First-principles data

According to SCAN, BaCuP (P63/mmc) (at 1 GPa) has a N(E) within ~0.2 eV of E_F of 0.115 states/eV per atom.
At the rSCAN level, intermetallic Au₆InSn (P4/mmm, tetragonal) shows a N(E) within ~0.2 eV of E_F of 0.312 states/eV per atom.
According to LDA, TiTaO4 (Cmmm) has a N(E) within ~0.2 eV of E_F of 0.615 states/eV per atom and a maximum local spin moment of 0.000 μB.
According to RPBE, La₂CoAlO₆ (lanthanum cobalt aluminum oxide) (P4/mmm, tetragonal) has a N(E) within ~0.2 eV of E_F of 0.342 states/eV per atom, a spin polarization near the Fermi level of -73.15 % and a maximum local spin moment of 0.750 μB.